Simulation summary

Within SevenNet-0 (machine-learned potential), Al_Si (site 3 of 3) in orthorhombic Ti₃Ta₂Si₃ in #40 (substituted fraction x = 1/12) is found to have an energy of substitution of 1.07 eV.
Within PET-OMat-S (machine-learned potential), B_C (next to 3 Si and 1 Ta) in trigonal TaWSi₂C₄ in #156 (substituted fraction x = 1/16) is found to have an energy of substitution of 1.16 eV.
Within MACE-MPA-0 (machine-learned potential), Sb_Ge in trigonal SnGe in #164 (substituted fraction x = 1/18) is found to have an energy of substitution of -0.02 eV.
Within PBEsol, In_Zn in zinc(II) selenide (substituted fraction x = 1/16) is found to have an energy of substitution of 1.51 eV.
As substituting for Ge (site 5 of 6) in SiGe in P3m1 (1 in 18) was studied in PBEsol, where its energy of substitution equals 0.51 eV.
Sn_In in tetragonal InGaAl₂P₄ in #111 (substituted fraction x = 1/4) was studied in PET-OMat-S (machine-learned potential), where its energy of substitution equals 0.52 eV.
Ta_Mo in tetragonal W₃Mo₂ in #139 (substituted fraction x = 1/10) was studied in PBE (remark: doubtful: it includes the strain energy of another functional's geometry), where its energy of substitution equals -0.56 eV.
Within r²SCAN, S_Se (site 2 of 3) in monoclinic PtSeTe in #8 (substituted fraction x = 1/9) (remark: doubtful: it includes the strain energy of another functional's geometry) is found to have an energy of substitution of 0.12 eV.
Mg substituting for Si (next to 1 Ge and 3 Si) in GeSi3 in P3m1 (1 in 27) was studied in LAK (remark: doubtful: it includes the strain energy of another functional's geometry), where its energy of substitution equals 2.27 eV.
Pb_Ga in cadmium gallate spinel (substituted fraction x = 1/8) was studied in PBE, where its energy of substitution equals 3.08 eV.
Within r²SCAN, Sn_Ti in trigonal TiMoS₂Te₂ in #156 (substituted fraction x = 1/4) (remark: doubtful: it includes the strain energy of another functional's geometry) is found to have an energy of substitution of 3.72 eV.
Co_Ru in cubic ruthenium metal in #225 (substituted fraction x = 1/27) was studied in SevenNet-l3i5 (machine-learned potential), where its energy of substitution equals 0.17 eV.
F_O in hexagonal lanthana in #191 (substituted fraction x = 1/18) was studied in PBE, where its energy of substitution equals -0.44 eV.
Within LDA, Pb_In in rhombohedral InAl₃O₆ in #146 (substituted fraction x = 1/4) (remark: doubtful: it includes the strain energy of another functional's geometry) is found to have an energy of substitution of 3.04 eV.
Within LDA, a substitutional vanadium impurity at the zirconium site in tetragonal BaSrZrTiO₆ in #84 (substituted fraction x = 1/4) (remark: doubtful: it includes the strain energy of another functional's geometry) is found to have an energy of substitution of 3.12 eV.
Hf_Y in rhombohedral YRh₃B in #166 (substituted fraction x = 1/7) was studied in LAK (remark: doubtful: it includes the strain energy of another functional's geometry), where its energy of substitution equals -0.16 eV.
Within PBEsol, Br_Cl in orthorhombic strontium chloride in #58 (substituted fraction x = 1/16) is found to have an energy of substitution of 0.40 eV.
Within PBE+D3(BJ), Y substituting for Ta (next to 3 S and 3 Se) in TaWS2Se2 in P3m1 (1 in 6) is found to have an energy of substitution of 0.20 eV.
Zn_Pd in L12 PdCu₃ (substituted fraction x = 1/8) was studied in PET-MAD-S 1.6 (machine-learned potential), where its energy of substitution equals 0.09 eV.
Cl_O (site 2 of 2) in hexagonal lithium peroxide in #189 (substituted fraction x = 1/18) was studied in PBE (remark: doubtful: it includes the strain energy of another functional's geometry), where its energy of substitution equals 1.06 eV.
Within PBEsol, Si_P (next to 3 Al and 1 Ga) in trigonal Ga₂AlP₂As in #156 (substituted fraction x = 1/8) (remark: doubtful: it includes the strain energy of another functional's geometry) is found to have an energy of substitution of 2.17 eV.
Sb_As (site 4 of 4) in rhombohedral In₃GaAs₄ in #160 (substituted fraction x = 1/16) was studied in r²SCAN, where its energy of substitution equals 0.66 eV.
Bi_Te in rhombohedral Hg₂STe in #160 (substituted fraction x = 1/7) was studied in LDA (remark: doubtful: it includes the strain energy of another functional's geometry), where its energy of substitution equals 1.07 eV.
B_C (site 1 of 3) in trigonal tin carbide in #156 (substituted fraction x = 1/12) was studied in r²SCAN, where its energy of substitution equals -1.27 eV.